Simulation summary

Ga4 O7 Pb1 (C2/c, no. 15) was studied in HSE, where its theoretical bandgap energy equals 4.23 eV.
Within r2SCAN+U, Zn2Mo3O8 (P63mc) is found to have a position of the strongest Raman peak above 50 cm⁻¹ of 462 cm-1, a differential Raman cross-section per unit volume of the most intense peak above 50 cm⁻¹ of 687.6 10⁻⁹ per cm and steradian, a differential Raman cross-section per unit volume summed over all non-LO lines above 50 cm⁻¹ of 4192.2 10⁻⁹ per cm and steradian, a strongest-peak-to-total Raman area ratio A_peak/A_total of 16 % and a highest Γ-point phonon frequency without LO–TO splitting of 847 cm-1.
Within the study of doping limits (r2SCAN, against HSE06's band edges), kesterite Cu2ZnGeTe4 is found to have an n-type Fermi-level pinning position below the conduction band edge of 0.21 eV and a p-type pinning level E_pin − E_VBM of -0.09 eV.
Within r2SCAN+rVV10, C1 Cr2 Si2 Th1(102) (P4/mmm, no. 123) is found to have a γ_surf of 2.05 J m-2.
Within r2SCAN+rVV10, As2 Np1 (P4/nmm, no. 129) is found to have a ΔHf of -0.90 eV/atom.
Within r²SCAN, La3 O6 Sc1 (R-3, no. 148) is found to have a degree of elongation of the equilibrium particle shape of 1, a flatness of the Wulff polyhedron of 1.03, a fractional area of the dominant set of symmetry-equivalent faces on the Wulff polyhedron of 36 %, a Wulff-averaged surface energy of 0.98 J m-2, a formation energy of a 5 nm nanoparticle of -3.583 eV/atom and a sphericity (Wulff construction) of 0.92.
Ba3 In2 O11 Zn5 (F-43m, no. 216) was studied in r²SCAN, where its ρ equals 6.38 g/cm^3, its signed distance to the hull of all other phases (positive above) equals -20 meV atom⁻¹ and its atomization energy per atom equals 4.43 eV/atom.
Hf11 N12 (P-1, no. 2) was studied in r²SCAN, where its theoretical bandgap energy equals 0.00 eV.
Within r2SCAN+rVV10, Be2 Mg1 Se3 (Cmc21, no. 36) is found to have a bulk modulus K of 69 GPa.
O2 V1(001) (C2, no. 5) was studied in r²SCAN, where its γ_surf equals 0.58 J m-2.
CaHI (P4/nmm) was studied in r2SCAN+rVV10, where its magnetization M equals 0.00 μB per atom.
Ho1 Na1 Te2 (R-3m, no. 166) was studied in r2SCAN+rVV10, where its G equals 23 GPa and its Young's modulus equals 56 GPa.
Co3Pd5 (P4/mmm) was studied in r2SCAN+rVV10, where its bulk modulus K equals 194 GPa.
Within r2SCAN+U, CaLaCrVO6 (Pc) is found to have a bulk modulus K of 190 GPa.
UVC2 (Pnma) was studied in r²SCAN, where its G equals 140 GPa and its Young's modulus equals 353 GPa.
A gold interstitial in monoclinic HfO2 (P21/c, no. 14) was studied in the study of a defect (r2SCAN, against HSE06's band edges), where its E_f(defect) at EF = (EV + EC)/2 for the most favorable chemical potentials equals 5.86 eV and its Au_i formation energy (EF at midgap, elemental Au reference) equals 5.86 eV.